{"compound": "Fe4CoGe2", "space_group": "R-3m", "method": "BEEF-vdW", "density of states N(E) averaged over approximately EF ± 0.2 eV [states/eV per atom]": 0.513, "spin polarisation of the electronic states near the Fermi level [%]": 16.40, "largest single-site spin moment (m_max) [Bohr magnetons]": 2.333}
{"compound": "CoNi2", "space_group": "C2/m", "method": "OFR2", "density of states N(E) averaged over approximately EF ± 0.2 eV [states/eV per atom]": 0.964, "spin polarisation of the electronic states near the Fermi level [%]": -68.65, "largest single-site spin moment (m_max) [Bohr magnetons]": 1.724}
{"compound": "Ge4SiC", "space_group": "P3m1", "method": "GFN1-xTB (tight binding)", "density of states N(E) averaged over approximately EF ± 0.2 eV [states/eV per atom]": 0.124}
{"compound": "Mg3Lu4Al", "space_group": "P4/mmm", "system": "biaxially strained by +1.2% in the (001) plane", "method": "r2SCAN+D3(BJ)+SOC", "density of states N(E) averaged over approximately EF ± 0.2 eV [states/eV per atom]": 0.711, "E(ε) − E(0) [meV per atom]": 1.334, "direction-averaged in-plane stress σip (positive for tension) [GPa]": 0.799}